Computed values

formula  case  functional  remark  E_B(Si 2p3/2) (adsorbate-free surface E_vac = 0, calibrated to one experimental line) [eV]  Si 2p3/2 chemical shift referenced to the substrate's own Si 2p3/2 line [eV]  initial-state Si 2p3/2 chemical shift referenced to the substrate signal [eV]  final-state contribution to the Si 2p3/2 core-level shift relative to the substrate peak [eV]
Si(100)-(2×1), with one F on each dimer atom  surface Si atom (bonded to F and 2 Si, and to C of the adsorbate; 1.3 Å below the adsorbate-free surface's top heavy atom) beside reacted hexafluoroacetylacetone (enol) (inserted into a surface Si-Si bond), coverage 0.85 per nm²  r2SCAN ΔSCF on r2SCAN+rVV10 geometries  its lab check passed, but had no case like this; other products may be lower  107.10  1.56  0.95  0.61